{"compound": "GaNaP2Sn", "space_group": "P6_3mc", "method": "HSE06", "formation enthalpy [eV/atom]": -0.40}
{"compound": "Ni3PdIn4", "space_group": "P-6m2", "method": "r2SCAN+rVV10", "formation enthalpy [eV/atom]": -0.29}
{"compound": "SrCuSb", "space_group": "P63/mmc", "method": "r2SCAN+rVV10", "formation enthalpy [eV/atom]": -0.83}
{"compound": "AgBa2Bi", "space_group": "Amm2", "method": "r2SCAN+rVV10", "formation enthalpy [eV/atom]": -0.73}
{"compound": "B2Ir5Si", "space_group": "I4/mcm", "method": "PBEsol", "formation enthalpy [eV/atom]": -0.04}
{"compound": "BaS8", "space_group": "C2", "method": "r2SCAN", "formation enthalpy [eV/atom]": -0.52}
{"compound": "Ti(NO3)4", "space_group": "P21/c", "method": "r2SCAN+rVV10", "formation enthalpy [eV/atom]": -0.81}
{"compound": "Al17Cu12", "space_group": "I-43m", "method": "r2SCAN", "formation enthalpy [eV/atom]": -0.10}